Relaxed structures from a DFT study of these cases, among others:
- the reaction 1/2 Br2(g) → Br(surface) on initially bare Ir(111), after adsorbing 1.3 Br per nm²
- the reaction Br(g) → Br(surface) on initially bare Ir(111), after adsorbing 1.3 Br per nm²
- the reaction HBr(g) → Br(surface) + 1/2 H2(g) on initially bare Ir(111), after adsorbing 1.3 Br per nm²
- the removal of one surface atom as Ir(g) on initially bare Ir(111), after adsorbing 1.3 Br per nm²
- the removal of one surface atom as Ir(g) on bare Ir(111)
- the reaction 1/2 Br2(g) → Br(surface) on initially bare Ir(111), after adsorbing 3.9 Br per nm²
- the reaction Br(g) → Br(surface) on initially bare Ir(111), after adsorbing 3.9 Br per nm²
- the reaction HBr(g) → Br(surface) + 1/2 H2(g) on initially bare Ir(111), after adsorbing 3.9 Br per nm²

They can include metastable forms and reference structures, such as a clean host or a free molecule. Learned potentials proposed many of the starting structures, and made any amorphous part.

The starting surface (Ir60), relaxed in r2SCAN+rVV10 with the first 24 atoms held:
60
Lattice="9.3909 0 0 -4.6954 8.1327 0 0 0 28" pbc="T T F"
Ir 3.13 0 2
Ir 7.826 0 2
Ir 0.783 1.356 2
Ir 5.478 1.356 2
Ir -1.565 2.711 2
Ir 3.13 2.711 2
Ir 0.783 4.066 2
Ir 5.478 4.066 2
Ir -1.565 5.422 2
Ir 3.13 5.422 2
Ir -3.913 6.777 2
Ir 0.783 6.777 2
Ir 1.565 0 4.213
Ir 6.261 0 4.213
Ir -0.783 1.356 4.213
Ir 3.913 1.356 4.213
Ir 1.565 2.711 4.213
Ir 6.261 2.711 4.213
Ir -0.783 4.066 4.213
Ir 3.913 4.066 4.213
Ir -3.13 5.422 4.213
Ir 1.565 5.422 4.213
Ir -0.783 6.777 4.213
Ir 3.913 6.777 4.213
Ir 0 0 6.417
Ir 4.695 0 6.416
Ir 2.348 1.356 6.417
Ir 7.043 1.356 6.417
Ir 0 2.711 6.416
Ir 4.696 2.711 6.417
Ir -2.348 4.067 6.417
Ir 2.348 4.067 6.417
Ir 0 5.422 6.417
Ir 4.695 5.422 6.416
Ir -2.348 6.777 6.417
Ir 2.348 6.778 6.417
Ir 3.131 0 8.628
Ir 7.826 0.001 8.628
Ir 0.783 1.356 8.628
Ir 5.478 1.356 8.628
Ir -1.565 2.711 8.628
Ir 3.131 2.711 8.628
Ir 0.783 4.067 8.628
Ir 5.478 4.067 8.628
Ir -1.565 5.422 8.629
Ir 3.131 5.423 8.628
Ir -3.912 6.778 8.628
Ir 0.783 6.778 8.628
Ir 1.565 0.001 10.797
Ir 6.26 0.001 10.797
Ir -0.782 1.356 10.797
Ir 3.914 1.356 10.797
Ir 1.565 2.71 10.796
Ir 6.261 2.71 10.796
Ir -0.783 4.067 10.797
Ir 3.912 4.067 10.797
Ir -3.129 5.423 10.797
Ir 1.566 5.423 10.796
Ir -0.783 6.776 10.797
Ir 3.913 6.776 10.797

The surface at one coverage (BrIr60), relaxed in r2SCAN+rVV10 with the first 24 atoms held:
61
Lattice="9.3909 0 0 -4.6954 8.1327 0 0 0 28" pbc="T T F"
Ir 3.13 0 2
Ir 7.826 0 2
Ir 0.783 1.356 2
Ir 5.478 1.356 2
Ir -1.565 2.711 2
Ir 3.13 2.711 2
Ir 0.783 4.066 2
Ir 5.478 4.066 2
Ir -1.565 5.422 2
Ir 3.13 5.422 2
Ir -3.913 6.777 2
Ir 0.783 6.777 2
Ir 1.565 0 4.213
Ir 6.261 0 4.213
Ir -0.783 1.356 4.213
Ir 3.913 1.356 4.213
Ir 1.565 2.711 4.213
Ir 6.261 2.711 4.213
Ir -0.783 4.066 4.213
Ir 3.913 4.066 4.213
Ir -3.13 5.422 4.213
Ir 1.565 5.422 4.213
Ir -0.783 6.777 4.213
Ir 3.913 6.777 4.213
Ir 4.695 0 6.417
Ir 2.35 1.356 6.42
Ir 7.042 1.353 6.42
Ir 0 2.711 6.413
Ir 4.702 2.711 6.407
Ir -2.348 4.069 6.42
Ir 2.35 4.066 6.42
Ir -0.002 5.423 6.42
Ir 4.695 5.421 6.417
Ir -2.351 6.783 6.407
Ir 2.344 6.771 6.407
Ir 4.694 8.131 6.42
Ir 0.782 1.357 8.627
Ir 5.476 1.359 8.617
Ir -1.563 2.711 8.627
Ir 0.782 4.066 8.627
Ir 5.477 4.064 8.617
Ir 3.129 5.425 8.618
Ir -3.909 6.777 8.617
Ir 0.786 6.778 8.618
Ir -1.567 8.131 8.617
Ir 7.834 0.015 8.656
Ir 3.113 2.711 8.657
Ir -1.557 5.407 8.657
Ir 6.243 -0.001 10.796
Ir 3.923 1.342 10.796
Ir 8.582 1.31 10.815
Ir 1.619 2.712 10.816
Ir 6.221 2.712 10.785
Ir -0.809 4.113 10.816
Ir 3.923 4.081 10.796
Ir 6.244 5.424 10.796
Ir 1.585 5.457 10.785
Ir -0.775 6.794 10.796
Ir 3.921 6.762 10.796
Ir -3.11 8.099 10.785
Br 0.002 2.714 12.845

The surface at one coverage (Br3Ir60), relaxed in r2SCAN+rVV10 with the first 24 atoms held:
63
Lattice="9.3909 0 0 -4.6954 8.1327 0 0 0 28" pbc="T T F"
Ir 3.13 0 2
Ir 7.826 0 2
Ir 0.783 1.356 2
Ir 5.478 1.356 2
Ir -1.565 2.711 2
Ir 3.13 2.711 2
Ir 0.783 4.066 2
Ir 5.478 4.066 2
Ir -1.565 5.422 2
Ir 3.13 5.422 2
Ir -3.913 6.777 2
Ir 0.783 6.777 2
Ir 1.565 0 4.213
Ir 6.261 0 4.213
Ir -0.783 1.356 4.213
Ir 3.913 1.356 4.213
Ir 1.565 2.711 4.213
Ir 6.261 2.711 4.213
Ir -0.783 4.066 4.213
Ir 3.913 4.066 4.213
Ir -3.13 5.422 4.213
Ir 1.565 5.422 4.213
Ir -0.783 6.777 4.213
Ir 3.913 6.777 4.213
Ir 4.695 -0.001 6.423
Ir 2.35 1.359 6.399
Ir 7.045 1.351 6.399
Ir 0 2.71 6.423
Ir 4.696 2.713 6.42
Ir 2.349 4.068 6.42
Ir 7.04 4.066 6.42
Ir -0.005 5.421 6.399
Ir 4.695 5.422 6.399
Ir -2.351 6.777 6.42
Ir 2.349 6.774 6.42
Ir -4.694 8.13 6.42
Ir 7.822 0.006 8.605
Ir 0.767 1.355 8.643
Ir 5.463 1.356 8.643
Ir -1.557 2.725 8.643
Ir 3.127 2.706 8.605
Ir 0.791 4.053 8.643
Ir 5.486 4.053 8.634
Ir -1.559 5.422 8.605
Ir 3.115 5.422 8.634
Ir -3.905 6.791 8.634
Ir 0.791 6.791 8.643
Ir -1.558 8.119 8.643
Ir -0.765 1.343 10.794
Ir 3.931 1.37 10.794
Ir 1.568 2.733 10.794
Ir 6.23 2.765 10.814
Ir -0.803 4.058 10.794
Ir 3.927 4.091 10.782
Ir 1.628 5.422 10.814
Ir 6.233 5.423 10.781
Ir -0.803 6.787 10.794
Ir 3.928 6.754 10.781
Ir -3.162 8.078 10.815
Ir 1.568 8.111 10.795
Br 7.058 1.333 12.881
Br 2.362 1.38 12.88
Br -0.028 5.423 12.881

The surface at one coverage (Br4Ir60), relaxed in r2SCAN+rVV10 with the first 24 atoms held:
64
Lattice="9.3909 0 0 -4.6954 8.1327 0 0 0 28" pbc="T T F"
Ir 3.13 0 2
Ir 7.826 0 2
Ir 0.783 1.356 2
Ir 5.478 1.356 2
Ir -1.565 2.711 2
Ir 3.13 2.711 2
Ir 0.783 4.066 2
Ir 5.478 4.066 2
Ir -1.565 5.422 2
Ir 3.13 5.422 2
Ir -3.913 6.777 2
Ir 0.783 6.777 2
Ir 1.565 0 4.213
Ir 6.261 0 4.213
Ir -0.783 1.356 4.213
Ir 3.913 1.356 4.213
Ir 1.565 2.711 4.213
Ir 6.261 2.711 4.213
Ir -0.783 4.066 4.213
Ir 3.913 4.066 4.213
Ir -3.13 5.422 4.213
Ir 1.565 5.422 4.213
Ir -0.783 6.777 4.213
Ir 3.913 6.777 4.213
Ir -0.001 0 6.422
Ir 4.695 0 6.422
Ir 2.347 1.355 6.422
Ir 7.043 1.355 6.422
Ir 0 2.711 6.399
Ir 4.695 2.71 6.399
Ir -2.348 4.066 6.422
Ir 2.347 4.066 6.422
Ir 0 5.421 6.422
Ir 4.695 5.421 6.422
Ir -2.348 6.777 6.399
Ir 2.347 6.777 6.399
Ir 3.138 0.013 8.634
Ir 7.833 0.013 8.634
Ir 0.79 1.343 8.634
Ir 5.485 1.343 8.634
Ir 3.115 2.711 8.634
Ir 7.811 2.711 8.634
Ir 0.79 4.08 8.634
Ir 5.485 4.08 8.634
Ir -1.558 5.409 8.634
Ir 3.137 5.409 8.634
Ir 0.768 6.777 8.634
Ir 5.463 6.777 8.634
Ir 1.554 0.02 10.795
Ir 6.25 0.02 10.795
Ir 3.902 1.337 10.797
Ir 8.597 1.337 10.797
Ir 1.587 2.712 10.795
Ir 6.282 2.712 10.795
Ir -0.794 4.086 10.795
Ir 3.902 4.086 10.795
Ir 1.554 5.403 10.796
Ir 6.249 5.403 10.796
Ir -0.761 6.778 10.795
Ir 3.935 6.778 10.795
Br 0.001 2.71 12.898
Br 4.696 2.71 12.898
Br -2.347 6.776 12.898
Br 2.348 6.776 12.898

The surface at one coverage (Br6Ir60), relaxed in r2SCAN+rVV10 with the first 24 atoms held:
66
Lattice="9.3909 0 0 -4.6954 8.1327 0 0 0 28" pbc="T T F"
Ir 3.13 0 2
Ir 7.826 0 2
Ir 0.783 1.356 2
Ir 5.478 1.356 2
Ir -1.565 2.711 2
Ir 3.13 2.711 2
Ir 0.783 4.066 2
Ir 5.478 4.066 2
Ir -1.565 5.422 2
Ir 3.13 5.422 2
Ir -3.913 6.777 2
Ir 0.783 6.777 2
Ir 1.565 0 4.213
Ir 6.261 0 4.213
Ir -0.783 1.356 4.213
Ir 3.913 1.356 4.213
Ir 1.565 2.711 4.213
Ir 6.261 2.711 4.213
Ir -0.783 4.066 4.213
Ir 3.913 4.066 4.213
Ir -3.13 5.422 4.213
Ir 1.565 5.422 4.213
Ir -0.783 6.777 4.213
Ir 3.913 6.777 4.213
Ir 4.693 0.005 6.416
Ir 2.353 1.355 6.416
Ir 7.043 1.355 6.398
Ir -0.003 2.716 6.416
Ir 4.692 2.706 6.416
Ir -2.342 4.066 6.416
Ir 2.348 4.066 6.398
Ir -0.003 5.417 6.416
Ir 4.692 5.427 6.416
Ir -2.348 6.777 6.398
Ir 2.353 6.777 6.416
Ir 4.692 8.128 6.416
Ir 3.133 0.005 8.62
Ir 5.473 1.356 8.621
Ir -1.562 2.716 8.62
Ir 3.133 2.707 8.621
Ir 0.778 4.067 8.621
Ir -1.563 5.418 8.621
Ir 3.133 5.427 8.62
Ir 5.473 6.778 8.621
Ir 3.133 8.129 8.621
Ir 0.782 1.355 8.672
Ir 5.478 4.066 8.672
Ir 0.782 6.777 8.672
Ir 1.553 0.022 10.787
Ir -0.757 1.356 10.787
Ir 1.553 2.689 10.787
Ir 6.249 2.733 10.787
Ir 3.938 4.067 10.787
Ir 1.553 5.444 10.787
Ir 6.248 5.4 10.787
Ir -0.758 6.778 10.787
Ir 1.553 8.111 10.787
Ir 3.913 1.356 10.882
Ir -0.782 4.067 10.882
Ir 3.913 6.778 10.882
Br 7.043 1.356 12.763
Br 2.348 4.067 12.763
Br -2.348 6.778 12.763
Br 3.912 1.355 13.379
Br -0.784 4.066 13.379
Br 3.912 6.777 13.379

The surface at one coverage (Br9Ir60), relaxed in r2SCAN+rVV10 with the first 24 atoms held:
69
Lattice="9.3909 0 0 -4.6954 8.1327 0 0 0 28" pbc="T T F"
Ir 3.13 0 2
Ir 7.826 0 2
Ir 0.783 1.356 2
Ir 5.478 1.356 2
Ir -1.565 2.711 2
Ir 3.13 2.711 2
Ir 0.783 4.066 2
Ir 5.478 4.066 2
Ir -1.565 5.422 2
Ir 3.13 5.422 2
Ir -3.913 6.777 2
Ir 0.783 6.777 2
Ir 1.565 0 4.213
Ir 6.261 0 4.213
Ir -0.783 1.356 4.213
Ir 3.913 1.356 4.213
Ir 1.565 2.711 4.213
Ir 6.261 2.711 4.213
Ir -0.783 4.066 4.213
Ir 3.913 4.066 4.213
Ir -3.13 5.422 4.213
Ir 1.565 5.422 4.213
Ir -0.783 6.777 4.213
Ir 3.913 6.777 4.213
Ir -0.001 0.005 6.406
Ir 2.347 1.353 6.403
Ir 7.049 1.351 6.406
Ir 0 2.713 6.417
Ir 4.697 2.716 6.421
Ir -2.348 4.067 6.415
Ir 2.345 4.054 6.406
Ir -0.006 5.418 6.395
Ir 4.689 5.433 6.406
Ir -2.346 6.784 6.411
Ir 2.344 6.769 6.41
Ir 0.012 8.128 6.401
Ir 3.128 0.004 8.636
Ir 7.827 0.021 8.616
Ir 5.471 1.347 8.623
Ir 0.748 1.369 8.635
Ir -1.543 2.679 8.636
Ir 3.127 2.723 8.622
Ir 5.5 4.062 8.623
Ir 3.124 5.432 8.639
Ir -3.908 6.785 8.613
Ir 0.778 4.066 8.672
Ir -1.567 5.415 8.67
Ir 0.77 6.762 8.664
Ir 1.536 0.004 10.724
Ir 6.246 0.007 10.739
Ir 6.269 2.668 10.739
Ir 3.9 6.839 10.725
Ir 3.883 1.38 10.775
Ir 1.586 2.728 10.774
Ir -0.758 4.048 10.817
Ir 3.953 4.081 10.778
Ir 6.263 5.387 10.789
Ir 1.581 5.449 10.864
Ir -0.8 6.763 10.869
Br -4.628 8.054 12.734
Br 6.394 1.242 12.884
Br 2.736 2.109 12.968
Br 5.249 4.678 12.984
Br -0.719 3.463 13.195
Br 1.973 5.575 13.334
Br -1.157 6.933 13.341
Ir -0.047 5.177 14.647
Br 1.252 3.817 16.172
Br -1.906 5.221 16.186

The surface at one coverage (Br12Ir60), relaxed in r2SCAN+rVV10 with the first 24 atoms held:
72
Lattice="9.3909 0 0 -4.6954 8.1327 0 0 0 28" pbc="T T F"
Ir 3.13 0 2
Ir 7.826 0 2
Ir 0.783 1.356 2
Ir 5.478 1.356 2
Ir -1.565 2.711 2
Ir 3.13 2.711 2
Ir 0.783 4.066 2
Ir 5.478 4.066 2
Ir -1.565 5.422 2
Ir 3.13 5.422 2
Ir -3.913 6.777 2
Ir 0.783 6.777 2
Ir 1.565 0 4.213
Ir 6.261 0 4.213
Ir -0.783 1.356 4.213
Ir 3.913 1.356 4.213
Ir 1.565 2.711 4.213
Ir 6.261 2.711 4.213
Ir -0.783 4.066 4.213
Ir 3.913 4.066 4.213
Ir -3.13 5.422 4.213
Ir 1.565 5.422 4.213
Ir -0.783 6.777 4.213
Ir 3.913 6.777 4.213
Ir 4.686 0.011 6.408
Ir 2.349 1.359 6.414
Ir 7.045 1.354 6.412
Ir 0.008 2.715 6.415
Ir 4.698 2.709 6.411
Ir -2.335 4.064 6.395
Ir 2.345 4.061 6.404
Ir -0.007 5.425 6.411
Ir 4.688 5.407 6.4
Ir -2.354 6.779 6.409
Ir 2.345 6.782 6.411
Ir -4.688 8.129 6.413
Ir 7.833 0.012 8.581
Ir 5.435 1.344 8.641
Ir 3.13 2.696 8.624
Ir 0.789 4.044 8.637
Ir 5.484 4.041 8.643
Ir 3.127 5.406 8.61
Ir -3.908 6.775 8.633
Ir 0.769 6.787 8.639
Ir 3.13 0.024 8.654
Ir 0.818 1.399 8.654
Ir -1.56 2.716 8.661
Ir -1.561 5.423 8.664
Ir 1.577 0.023 10.74
Ir 8.592 1.355 10.743
Ir 3.912 4.084 10.709
Ir 1.575 5.398 10.735
Ir 3.934 6.794 10.747
Ir 1.591 8.111 10.731
Ir 6.186 2.68 10.788
Ir -0.834 4.042 10.814
Ir -3.127 5.452 10.831
Ir -0.758 6.766 10.797
Br 2.556 4.349 12.778
Br 3.214 8.046 12.85
Br 1.884 1.005 12.977
Br 5.468 2.233 13.132
Br -0.617 3.553 13.247
Br -0.198 6.985 13.2
Br 5.857 5.666 13.292
Ir 6.695 3.756 14.611
Ir -2.191 7.355 14.566
Br -4.189 7.665 15.928
Br 3.785 0.764 15.953
Br 7.511 1.936 16.01
Br 4.71 4.034 16.005
Br -1.524 5.445 16.044
